Formula	System	Method	Remark	Lower end of the Cu–Cu bond-length range [Å]	Longest Cu–Cu bond length [Å]	Substrate–adsorbate bond distance d(Cu–Xe) [Å]
adsorbate-free Cu(100)	surface Cu atom (bonded to 8 Cu, and to Xe of the adsorbate; level with the adsorbate-free surface's top heavy atom) beside reacted XeF2 (split into Xe (on Cu) and 2 × F (on Cu)), surface coverage 0.99 nm⁻²	r²SCAN+rVV10	other products may be lower	2.46	2.56	3.10